Calculated properties

transition-state theory on ωB97M-V//r²SCAN+rVV10 gives the reaction C3H7Cl2Si* + H* → C3H8 + Cl2Si* at a full inhibitor layer of trichloro(propyl)silane (bound by Si(nPr)Cl3 + H* → SiC3H7Cl2* + HCl; 2.7 per nm²) on a-Al2O3 with an OH site density of 7.2 sites/nm² (lateral cell area: 1.11 nm²) (remark: r2SCAN+rVV10 missed its lab check on layers' densities and losses; a lower path may exist; one patch of a glass that a learned potential made; the loss may only thin the layer; the saddle may be that of another motion; the slab has a lower form; with estimated vibrations) a log10 of the net rate per site in s⁻¹, ignoring competing reactions (150 °C) of -16.0, a log10 of the net rate per site in s⁻¹, ignoring competing reactions (250 °C) of -10.6, a log10 of the net rate per site in s⁻¹, ignoring competing reactions (350 °C) of -6.9 and a log10 of the net rate per site in s⁻¹, ignoring competing reactions (450 °C) of -4.2.
LAK on r²SCAN geometries gives an O atom (bonded to 2 In and 1 Ga; 3.55 Å from the defect) at an O vacancy holding one H (charge +1; as H on metal; the missing O was bonded to 4 In; nearest metals In at 2.0 Å, In at 2.3 Å, In at 2.5 Å, In at 2.7 Å and In at 3.6 Å) in non-crystalline In–Ga–Zn oxide with [In]:[Ga]:[Zn] = 2:1:1 (remark: such values missed their lab check; a learned potential made the glass) a quadrupole coupling C_Q of ¹⁷O of 4.40 MHz.
B3LYP-D4/C-PCM gives the aqueous-phase oxidation, with HO2⁻ as the oxidant, of the germanium–silicon bond in the Ge(OSiH3)(SiH3)2-SiH3 cluster used to model SiGe under its native oxide (microsolvated by 3 additional H2O, c(etchant) = 1 mol/L, oxidation in multiple steps) (remark: this method missed its lab check; ωB97M-V's barriers for Ge and SiGe are far above those from measured etch rates) a Gibbs energy rise at 25 °C (between the two points that set ωB97M-V's barrier) of 12.5 kJ/mol.
DFT-r2SCAN gives an interstitial Mo atom (Mo_i) in monoclinic HfO2 (total spin moment of 2 μB in the +2 charge state and 1 μB in the +1 charge state, with a metastable structure in the +1 charge state) (remark: the host also self-traps holes; such values missed their lab check) an emission width at 0 K (hole capture at charge +1) of 0.48 eV.
rev-vdW-DF2//r²SCAN+rVV10 predicts that the reaction Hf(NEtMe)4 → Hf(NEtMe)3* + NEtMe* (Hf(NEtMe)4 = tetrakis(ethylmethylamido)hafnium) at a full inhibitor layer of acetylacetone (enol) (bound by Hacac → C5H7O2* + ½ H2; 2.5 per nm²), less one molecule per cell, on Ru (0001), bare (lateral cell area: 1.57 nm²) (remark: not checked against measurements; from a constrained structure, not a true saddle) has a transition-state energy (relative to the separated reactants) of 0.24 eV, an activation barrier (from the adsorbed state) of 1.35 eV and a shift of the transition-state energy by the inhibitor (inhibited less uninhibited surface, each at its best site) of 2.56 eV.
transition-state theory on HSE06-D3(BJ)//r²SCAN+rVV10 gives the reaction O-H* + CCTBA → O-Co2(CO)6(C6H10·H)* (CCTBA = dicobalt hexacarbonyl tert-butylacetylene) on amorphous SiO2 with 4.1 OH per nm² (1.45 nm² cell, gas at 10 Pa) (remark: r2SCAN+rVV10 missed its lab check on sticking probabilities; one patch of a glass that a learned potential made; the adsorbed and transition states count from slightly different forms of the surface; the product can fall back, so it assumes a further step that takes 1 s; the reference surface relaxed to a lower form; the slab has a lower form; with estimated vibrations) a log10 of the net rate per site in s⁻¹, ignoring competing reactions (150 °C) of -10.3, a log10 of the net rate per site in s⁻¹, ignoring competing reactions (250 °C) of -11.4, a log10 of the net rate per site in s⁻¹, ignoring competing reactions (350 °C) of -12.2 and a log10 of the net rate per site in s⁻¹, ignoring competing reactions (450 °C) of -12.8.
r²SCAN on HSE06 geometries predicts that the O-vacancy pair (O_N–Va_Ga) in wurtzite GaN (charge +1, spin 3/2, about Cs symmetry, nucleus: Ga with 4 N at 1.93 to 1.94 Å, 1.93 Å from the atom with the most spin, mean of 2 alike, the higher in isotropic coupling's size of 2 such) (remark: a state with opposed spins is lower; the ground state is unsure; the isotropic part lacks core polarization; in a test radical the isotropic part was over 25% off the all-electron value) has an isotropic ⁶⁹Ga hyperfine coupling a of -37.2 MHz and an axial ⁶⁹Ga hyperfine coupling b (A∥ = a + 2b) of -0.34 MHz.
r²SCAN+rVV10 with HSE06 band edges + a hydrogenic model with r²SCAN's band mass gives Cu on Ge's site in α-GeSe (Pnma) (remark: less sure for a partly filled d or f shell; this method missed its lab check) a transition level above valence band (0/-1) of 0.04 eV and a transition level below conduction band (0/-1) of 1.31 eV.
optB88-vdW//rev-vdW-DF2 predicts that the reaction chain-C6* → CCCC* + C2* on Rh(111) (chain-C6: a chain of bare carbon atoms) (remark: the same calculation in rev-vdW-DF2 missed its lab check) has an activation barrier from the adsorbed reactant of 1.74 eV.
RPBE gives vacancy-assisted diffusion of substitutional Zn on Cu sites in fcc Cu (path: the lowest for long-range travel) (remark: a rival form or path lies close; the same calculation in PBEsol missed its lab check) a migration volume (positive if pressure raises the barrier) of 1.9 Å³, a slope of the migration barrier with tensile biaxial strain in the (111) plane (minimum over orientations) of -22 meV/%, a slope of the migration barrier with tensile biaxial strain in the (111) plane (maximum over orientations) of -17 meV/%, a slope of the migration barrier with tensile strain under uniaxial stress along [100] (minimum over orientations) of -53 meV/% and a slope of the migration barrier with tensile strain under uniaxial stress along [100] (maximum over orientations) of 24 meV/%.
a collision-limit estimate on r²SCAN-D4//PBE0-D3(BJ) predicts that the gas-phase reaction [Cu(iPr-fmd)]2 → 2 Cu(iPr-fmd) (iPr-fmd: N,N'-diisopropylformamidinato) (remark: not checked against measurements; the functionals disagree widely) has a log10 of an upper bound on the high-pressure rate constant in s⁻¹ (200 °C) of -34.9, a log10 of an upper bound on the high-pressure rate constant in s⁻¹ (300 °C) of -25.1 and a log10 of an upper bound on the high-pressure rate constant in s⁻¹ (400 °C) of -18.3.
DFT-r2SCAN predicts that ZrO2 in the antipolar orthorhombic phase, space group Pbca (No. 61) (coherent with the (111) plane of the polar phase at +3% biaxial strain, in its own most stable orientation) (remark: not checked against measurements) has an energy relative to the polar Pca21 film of 13.7 meV per formula unit.
RPBE//rev-vdW-DF2 gives CO2 adsorbed on Al/Rh-terminated RhAl(110) (remark: the same calculation in rev-vdW-DF2 missed its lab check) an adsorption energy (negative if bound) of 0.32 eV and a formation energy (against H2O(g), CH4(g) and H2(g)) of 2.34 eV.
HSE06 on r²SCAN geometries gives an O atom (bonded to 1 In and 2 Ga; 2.74 Å from the defect) at an O vacancy holding one H (charge -1; as H on metal; the missing O was bonded to 2 In and 2 Ga; nearest metals In at 1.5 Å, Zn at 1.7 Å, In at 2.3 Å, Ga at 2.8 Å and Ga at 3.7 Å) in non-crystalline In–Ga–Zn oxide with [In]:[Ga]:[Zn] = 4:2:3 (remark: such values missed their lab check; a learned potential made the glass; metals trap two of the electrons, and in HSE06 such forms are almost never as stable as charge +1) a quadrupole coupling C_Q of ¹⁷O of 5.49 MHz.
DFT-r2SCAN gives one excess H2O in molecular or dissociated (2 OH) form in a-InGaZnO4 generated by melt quenching at 3 K/ps (at a site beside a void where it rests at charge 0 as a whole molecule, with O bonded to Zn at 2.08 Å, Fermi level at the conduction band minimum, against water vapour) (remark: a learned potential made the glass; not checked against measurements, and a related check on crystals missed; without dispersion; one site in one model) a formation energy (charge 0) of -0.45 eV.
DFT (LDA) predicts that polar orthorhombic (Pca21) ZrO2 with Al on 12.5% of the cation sites and Nb on 12.5% of the cation sites (stress-free, one quasi-random Zr24Al4Nb4O64 cell, single domain, axis 1 the long one and 3 along the polarization as counted from fluorite) (remark: not checked against measurements) has an elastic constant C44 of 63 GPa, an elastic constant C55 of 56 GPa and an elastic constant C66 of 98 GPa.
DFT-r2SCAN predicts that an extra O atom in amorphous Ta50N32O18 (in one cell, at the most stable site, with nearby atoms Ta 1.95, Ta 2.05, Ta 2.19, Ta 2.44 Å away) (remark: a learned potential made the glass) has a vibrational frequency of O in the fixed host (lowest of three modes) of 310 cm⁻¹, a vibrational frequency of O in the fixed host (middle of three modes) of 422 cm⁻¹ and a vibrational frequency of O in the fixed host (highest of three modes) of 693 cm⁻¹.
ωB97X-D3(BJ) gives the transition state of the gas-phase reaction HfCpCl3 + cyclo[OSiH2OSiH2OSiH2OSiH2] → Hf(OSiH2OSiH2OSiH2OSiH2Cl)CpCl2 (singlet path; second reactant: a molecular model of a siloxane ring of four Si; surface modeled: silica) a Hf-Cl distance (breaking bond) of 2.59 Å, a Hf-Cl Mayer bond order (breaking bond) of 0.48, a Si-O distance (breaking bond) of 1.94 Å, a Si-O Mayer bond order (breaking bond) of 0.56, a Hf-O distance (forming bond) of 2.12 Å and a Hf-O Mayer bond order (forming bond) of 0.52.
DFT-r2SCAN gives an O atom (neighbours In at 2.07 Å (which has 5 O), In at 2.16 Å (6 O), In at 2.19 Å (5 O), In at 2.24 Å (5 O); 2.63 Å from the defect) at interstitial H (charge -1; as H on metal; nearest metals In at 1.9 Å, In at 1.9 Å, In at 3.1 Å, Zn at 3.1 Å and Zn at 3.2 Å) in amorphous In-Zn oxide (In:Zn = 1:2) (remark: such values missed their lab check; a learned potential made the glass; usually not the lowest form at this charge; the sign means little, as η is near 1) a quadrupole coupling C_Q of ¹⁷O of 2.58 MHz and a field-gradient asymmetry η of 0.96.
ωB97X-D3(BJ) gives an intermediate of the gas-phase silylation Pt(acac)2 + SiH4 → Pt(SiH3)(acac) + Hacac (singlet, whose only reacting bonds are the old Pt-O and the new Pt-Si; Hacac: acetylacetone (enol), acac: acetylacetonate) a Pt-O distance (bond that the reaction breaks) of 1.99 Å, a Pt-O Mayer bond order (bond that the reaction breaks) of 0.92, a H-Si distance (bond that the reaction breaks) of 2.57 Å, a H-Si Mayer bond order (bond that the reaction breaks) of 0.09, a Pt-Si distance (bond that the reaction forms) of 2.30 Å and a Pt-Si Mayer bond order (bond that the reaction forms) of 1.01.
rev-vdW-DF2 gives an ordered monolayer of the carboxylic acid C7H6O2 (R-COOH → RCOO* + H*, R = phenyl, H* on a surface anion) on adsorbate-free anatase TiO2(101) (coverage 3.45 molecules nm⁻², 2 per surface cell) (remark: this kind of calculation missed its lab check; such changes were mostly too negative) a change in work function on coating (the step in the vacuum level, with no band bending) of -1.54 eV.
ωB97X-D3(BJ) gives the activated complex in the gas-phase reaction between HF and Si(OH)(OSiH3)3 yielding H2O and SiF(OSiH3)3 (singlet path; second reactant: a molecular model of a lone silanol; surface modeled: silica) a Si-F distance (forming bond) of 2.04 Å and a Si-F Mayer bond order (forming bond) of 0.48.
scalar-relativistic MP2 predicts that a single gas-phase pair of neutral Nb and Bi atoms (lowest electronic state found, head-on collision, vs. center-of-mass energy) (remark: not checked against measurements) has a distance of closest approach (at 300 eV) of 1.000 Å, a distance of closest approach (at 1000 eV) of 0.747 Å and a distance of closest approach (at 3000 eV) of 0.544 Å.
rev-vdW-DF2 predicts that Al(N(CH3)2)F2 adsorbed on Al/Co-terminated CoAl(110) has a zero-point energy change on adsorption of 0.02 eV, a net Bader charge on the adsorbate of -0.35 e, a work function change on adsorption (one adsorbate per 0.91 nm²) of 0.03 eV and a highest harmonic wavenumber of the adsorbate of 3007 cm-1.
r²SCAN + spin-orbit coupling predicts that CaIn (I4/mmm, no. 139) (relaxed using the r2SCAN functional) has a product ρλ of resistivity and mean free path (constant mean free path, along a) of 37.5 ×10⁻¹⁶ Ω m², a product ρλ of resistivity and mean free path (constant mean free path, along c) of 11.0 ×10⁻¹⁶ Ω m² and a product ρλ of resistivity and mean free path (constant mean free path, from the conductivity's mean over directions) of 20.8 ×10⁻¹⁶ Ω m².
r²SCAN+rVV10 gives polar orthorhombic (Pca21) ZrO2 with La on 12.5% of the cation sites and F on 6.25% of the anion sites (cell and ions relaxed to zero stress, single Zr28La4O60F4 SQS cell, single-domain state, 1 along the long axis, 3 along P measured from the fluorite phase) (remark: not checked against measurements) a piezoelectric constant d33 of -2.1 pm/V, a piezoelectric constant d31 of -3.4 pm/V, a piezoelectric constant d32 of -2.0 pm/V, a piezoelectric constant d15 of -2.9 pm/V, a piezoelectric constant d24 of 8.1 pm/V and a piezoelectric constant d33,f of a clamped film (along c) of -3.96 pm/V.
detailed balance with unit sticking on r²SCAN+rVV10//rev-vdW-DF2 gives SiF3I on Si-terminated TaSi2(10-12) (remark: the same calculation in rev-vdW-DF2 missed its lab check on binding energies) a log10 of the desorption rate constant in s⁻¹ (200 °C) of 12.9, a log10 of the desorption rate constant in s⁻¹ (300 °C) of 13.3 and a log10 of the desorption rate constant in s⁻¹ (400 °C) of 13.6.
rev-vdW-DF2//r²SCAN+rVV10 predicts that thiophene adsorbed on W (110), bare (lateral cell area: 1.13 nm²) (remark: this method missed its lab check on desorption) has a molecular adsorption energy (negative if bound) of -2.73 eV.
DFT-PBEsol predicts that Al6/4H-SiC(0001):H (one H on each top-layer Si) (lowest-lying isomer found, unreacted with the support) (remark: the same calculation in r2SCAN+rVV10 missed its lab check; a larger cell may hold a lower, longer shape; rests on an intact structure that is metastable against reacting with the surface) has an energy to detach one atom as an isolated adatom of 2.98 eV.
DFT-r2SCAN predicts that an interstitial N atom (N_i) in Al5Mo (R-3c, no. 167) (remark: not checked against measurements) has a formation energy relative to that of N's most stable site (extreme Al-rich limit, where a native defect costs no energy) of 0.00 eV, a formation energy relative to that of N's most stable site (extreme Mo-rich limit, where a native defect costs no energy) of 0.00 eV and a formation energy relative to that of N's most stable site (chemical potentials midway between their two extremes) of 0.00 eV.
ωB97M-V/SMD//B3LYP-D4 gives the third transition state in the aqueous cleavage of the Si-C bond of Si(OSiH3)3-CH3 (a cluster model of a low-k organosilicate) by NH2O⁻ (3 further explicit waters, etchant at 1 mol/L, associative path; at this point: Si-C breaks and H transfer) a Si-C Wiberg bond order (bond to the leaving group) of 0.32, an intrinsic atomic orbital charge on the central Si of 1.74 e and an intrinsic atomic orbital charge on the leaving C of -0.93 e.
DFT-r2SCAN predicts that substitutional In on the Al site at a pure-edge threading dislocation (b = a) in AlN (P6_3mc, no. 186) (Burgers vector 1/3⟨11-20⟩, line along [0001], glide plane (1-100), core structure: 4 ring, one defect per 10.0 Å of line) has a distance from In to its nearest atom (at the core, charge 0) of 2.26 Å, a Löwdin charge of In (at the core, charge 0) of 1.01 e, a distance of its best site from the core's centre (charge 0) of 0.4 Å and an excess Voronoi volume of its best site in the clean core (charge 0) of 8.5 %.